DFT results

Calculations on the Lu2Au2In(100) surface (P4/mbm, no. 127) (3.9 Å film) with HISS yield a computed band-gap energy of 0.0 eV.
With PET-OMat-S (machine-learned potential), we obtain for Ti3PdPt2Ge2Si (Amm2, no. 38) a B0 of 164 GPa.
Calculations on the Ti6Al2C(111) surface (Fm-3m, no. 225) (9.4 Å film) with DFT (r2SCAN) (remark: doubtful: it includes the strain energy of another functional's geometry) yield a γ_surf of 1.9 J m⁻².
Calculations on Ti4Co3Ni (Amm2, no. 38) with DFT (PBEsol) yield a ΔHf of -0.4 eV per atom.
Calculations on Mg8Pt4Pd2ZnIn (P2/m) with hybrid DFT (HSE06) yield a V/N of 16 Å³ per atom.
Calculations on a 2D sheet of Al2TeSe with revTPSS yield an ionization potential of 5.4 eV.
Calculations on Cu2Al2TeSeS2 (P1, no. 1) with DFT (PBEsol) yield an effective mass of electrons of 0.17 m_e.
Calculations on RbKZrCl6 (I-4, no. 82) with hybrid DFT (HSE06) (remark: doubtful) yield a hole effective mass (harmonic mean over directions) of 2.572 m_e.